* low-density amorphous InGaZnO₄ (5.24 g/cm³), Zn atom (bonded to 4 O; 2.82 Å from the defect) at interstitial H (charge -1; as a hydroxyl; nearest metals In at 2.4 Å, In at 2.5 Å, Zn at 2.6 Å, Zn at 2.8 Å and Ga at 3.1 Å): HSE06 on r²SCAN geometries (remark: such values missed their lab check; a learned potential made the glass; metals trap two of the electrons, and in HSE06 such forms are almost never as stable as charge +1; includes a lasting rearrangement of the glass) ⁶⁷Zn NQCC (C_Q) 19.5 MHz